Computed values

Mg6Rh2Pt (P-3m1), Zn substituting for Pt, 1 in 4
functional: r²SCAN
a: 4.525 Å
lattice parameter c: 8.497 Å
avg. dopant–NN distance (8 neighbors): 2.738 Å
atomic volume change ΔΩ/Ω0: 0.525 %